Simulation summary

SiH₃CH₃* scission to SiH₂CH₃* + H* on Si-terminated PtSi (011) (axis convention b < a < c) precovered by 7.6 F nm⁻², simulation cell of 1.58 nm² in the surface plane / rev-vdW-DF2 (remark: the layer has a lower arrangement that the search missed; the saddle has no imaginary mode on a rigid slab; the surface itself rearranges; counts from the reactant's rearranged layer; the top may be too high, as its layer is in a higher form than the reactant's; may include a further rebuilding of the surface) / Si-H distance in the transition state (breaking bond) 2.37 Å / net Bader charge on the adsorbate in the transition state 0.53 e / zero-point correction to the forward barrier -0.03 eV
SiHCl₃* dissociation to SiCl₃* + H* on the Ti₅Si₃(0001) surface exposing both Si and Ti / rev-vdW-DF2 (remark: the program warned about an electronic state; it probably has a faster way to split) / Si-H distance in the transition state (breaking bond) 2.09 Å / magnitude of the transition state's imaginary frequency (rigid slab) 64 cm-1 / net Bader charge on the adsorbate in the transition state -1.35 e / zero-point correction to the forward barrier -0.05 eV
dissociation of adsorbed SiHF₂ into adsorbed SiF₂ and H on Mo/Si-terminated tetragonal MoSi₂(110) / rev-vdW-DF2 (remark: the saddle has no imaginary mode on a rigid slab; the saddle is mainly another motion than the bond's breaking) / Si-H distance in the transition state (breaking bond) 2.52 Å / net Bader charge on the adsorbate in the transition state -0.48 e / zero-point correction to the forward barrier -0.05 eV
decomposition of SiH₂Cl₂* to SiHCl₂* + H* on Ru/Si-terminated RuSi(110) in the CsCl structure type, preloaded with 14.4 Si/nm², simulation cell of 0.97 nm² in the surface plane / rev-vdW-DF2 / Si-H distance in the transition state (breaking bond) 1.66 Å / magnitude of the transition state's imaginary frequency (rigid slab) 230 cm-1 / net Bader charge on the adsorbate in the transition state -0.35 e / zero-point correction to the forward barrier -0.09 eV